Calculated properties

| crystal | symmetry | case | functional | remark | substitution energy E_sub [eV] |
|---|---|---|---|---|---|
| Li2 Nb1 O6 Ta1 | R3, #146 | W-on-Nb substitution, on 1 of 4 sublattice sites | PBEsol | doubtful: it includes the strain energy of another functional's geometry | 2.73 |
| cinnabar HgTe | P3121, #152 | Sb-on-Hg substitution, on 1 of 12 sublattice sites | PBE+D3(BJ) | doubtful: it includes the strain energy of another functional's geometry | 0.47 |
| Hg3 Mg1 O6 Zn2 | P3m1, #156 | Al-on-Zn substitution (site 2 of 2), on 1 of 6 sublattice sites | rVV10 | - | -4.25 |
| Al1 N4 Sc3 | R-3m, #166 | Pb-on-Sc substitution (site 1 of 2), on 1 of 12 sublattice sites | r2SCAN | - | 8.05 |
| WVS2Se2 | P-6m2 | Sb substituting for Se, 1 in 8 | PBE | doubtful: it includes the strain energy of another functional's geometry | 1.66 |
| Ga4TeSeS2 | P3m1 | Sn substituting for Ga (site 4 of 4), 1 in 16 | PET-OMat-S+D3(BJ) (machine-learned potential) | - | 1.01 |
| Cu1 S4 Ti2 | I41/amd, #141 | Zn-on-Cu substitution, on 1 of 4 sublattice sites | PBE | - | -0.30 |
| Mg1 O6 Ta2 | Pmn21, #31 | P-on-O substitution (site 4 of 4), on 1 of 24 sublattice sites | r2SCAN+D3(BJ) | - | 7.24 |
| Ge1 Ir1 Pd1 | P31m, #157 | As-on-Ge substitution (next to 3 Ir and 6 Pd), on 1 of 9 sublattice sites | PBE | - | 0.09 |
| GeCrTe3 | - | Al substituting for Ge in a sheet, 1 in 6 | PBEsol | - | -0.27 |
| full-Heusler Co2MnSi | - | Hg-on-Si substitution, on 1 of 8 sublattice sites | PW91 | doubtful: it includes the strain energy of another functional's geometry | 3.06 |
| Ge1 Sb2 Sn1 Te5 | Cm, #8 | Br-on-Te substitution (site 2 of 5), on 1 of 20 sublattice sites | PBEsol | doubtful: it includes the strain energy of another functional's geometry | -0.96 |
| B2 Ru3 Y1 | P6/mmm, #191 | Hf-on-Y substitution, on 1 of 6 sublattice sites | vdW-DF-cx | doubtful: it includes the strain energy of another functional's geometry | 0.16 |
| Cd2 Mn1 S3 | P3m1, #156 | Cl-on-S substitution (next to 3 Cd and 1 Mn), on 1 of 12 sublattice sites | PBE | not the ground state | 0.59 |
| TaAlB4 | Pmmm | Pb substituting for Al, 1 in 4 | PBEsol | doubtful: it includes the strain energy of another functional's geometry | 5.69 |
| As1 Ba1 Fe2 P1 | I4mm, #107 | K-on-Ba substitution, on 1 of 5 sublattice sites | BLYP | doubtful: it includes the strain energy of another functional's geometry | 0.99 |
| Al2 Ga1 N3 | Cm, #8 | Ge-on-Ga substitution (site 2 of 2), on 1 of 6 sublattice sites | SevenNet-0 (machine-learned potential) | - | 0.84 |
| L21 NbFe2Al | - | W-on-Nb substitution, on 1 of 8 sublattice sites | PBE | - | 0.70 |
| Ca1 Sb2 Zn2 | P-3m1, #164 | Cu-on-Zn substitution, on 1 of 12 sublattice sites | PBE | - | 0.39 |
| Bi2 S1 Sb2 Se1 Te4 | - | Sn-on-Sb substitution (site 2 of 2) in a sheet, on 1 of 4 sublattice sites | PBEsol+D3 | doubtful: it includes the strain energy of another functional's geometry | -0.11 |
| Cu7 In1 O4 | P2/m, #10 | F-on-O substitution (4-fold site), on 1 of 8 sublattice sites | SevenNet-l3i5 (machine-learned potential) | - | -0.22 |
| Hf6C5 | C2/m | B substituting for C (site 3 of 3), 1 in 15 | r2SCAN | - | 1.39 |
| Mo1 Se1 Te3 W1 | P3m1, #156 | Bi-on-Te substitution (site 3 of 3), on 1 of 12 sublattice sites | PBE | doubtful: it includes the strain energy of another functional's geometry | 1.50 |
| S2 Sc1 Tl1 | P63/mmc, #194 | Hg-on-Sc substitution, +1% biaxial strain in the (0001) plane, 1/8 doping | MACE-MPA-0 (machine-learned potential) | - | 5.46 |
| C15 MgZn2 | Fd-3m | Ti substituting for Mg, 1 in 8 | SCAN | doubtful: it includes the strain energy of another functional's geometry | -0.16 |
| Ag2 Ba1 Sb4 Zr1 | P4mm, #99 | Sc-on-Zr substitution, on 1 of 4 sublattice sites | PET-MAD-S 1.6 (machine-learned potential) | - | -0.48 |
| Ge1 Si7 Ti8 | C2/m, #12 | Sn-on-Si substitution (site 2 of 5), on 1 of 14 sublattice sites | LDA | doubtful: it includes the strain energy of another functional's geometry | 1.05 |
| thortveitite-type Sc2Si2O7 | - | Sb-on-Si substitution, on 1 of 6 sublattice sites | PBEsol | doubtful: it includes the strain energy of another functional's geometry | 7.03 |
| Ga3Te2Se | C2/m | Ge substituting for Ga (next to 1 Ga, 2 Se and 1 Te), 1 in 18 | PBE+D3(BJ) | - | 1.21 |
| C1 Ge2 Si1 | P-4m2, #115 | In-on-Si substitution, on 1 of 8 sublattice sites | PBE | - | 1.74 |
| C | Fmmm | N substituting for C, 1 in 64 | r2SCAN | doubtful: it includes the strain energy of another functional's geometry | 0.79 |
| Zr2N | P42/mnm | S substituting for N, 1 in 8 | MACE-MPA-0 (machine-learned potential) | - | 1.49 |